Crystal; Symmetry; Theory; Remark; Result
Pt3Cu2; P-3m1; PET-OMAD-S (machine-learned potential); -; "single-crystal elastic constant C11 253.4 GPa; single-crystal elastic constant C12 218.8 GPa; single-crystal elastic constant C13 134.4 GPa; single-crystal elastic constant C33 345.1 GPa; single-crystal elastic constant C44 36.78 GPa"
Pd2InGa; Fm-3m; SevenNet-0 (machine-learned potential); -; "single-crystal elastic constant C11 124.1 GPa; single-crystal elastic constant C12 122.9 GPa; single-crystal elastic constant C44 -21.18 GPa"
Ga3Cu2Ta; P4/mmm; PET-OMat-S (machine-learned potential); doubtful: the cell is unstable against strain in DFT; "single-crystal elastic constant C11 198.6 GPa; single-crystal elastic constant C12 66.31 GPa; single-crystal elastic constant C13 87.63 GPa; single-crystal elastic constant C33 131.4 GPa; single-crystal elastic constant C44 -15.90 GPa"
Fr3OBr; P63/mmc; GGA-PBEsol; -; "single-crystal elastic constant C11 25.32 GPa; single-crystal elastic constant C12 8.59 GPa; single-crystal elastic constant C13 4.69 GPa; single-crystal elastic constant C33 28.71 GPa; single-crystal elastic constant C44 -0.50 GPa; highest zone-center phonon frequency of the computed cell 308.0 cm^-1"